Computed values

Compound & System & Functional & Remark & Result \\
\hline
gas-phase reaction of Al(CH$_{3}$CH(CH$_{3}$)O)(CH$_{3}$)$_{2}$ with CH$_{3}$CH$_{2}$OH to form Al(CH$_{3}$CH$_{2}$O)(CH$_{3}$)$_{2}$ and CH$_{3}$CH(CH$_{3}$)OH & - & PW6B95-D3(BJ)//ωB97X-D3(BJ) & - & reaction enthalpy at 298 K 0.4 kJ/mol \\
a-In–Ga–Zn–O with cation ratio In:Ga:Zn = 3:2:1 & Zn atom (bonded to 4 O; 3.39 Å from the defect) at interstitial H (charge -1; as H on metal; nearest metals In at 1.8 Å, Ga at 2.0 Å, Zn at 2.0 Å, Ga at 2.8 Å and Ga at 3.1 Å) & r2SCAN & such values missed their lab check; a learned potential made the glass; usually not the lowest form at this charge & quadrupole coupling C_Q of ⁶⁷Zn 32.8 MHz; field-gradient asymmetry η 0.82 \\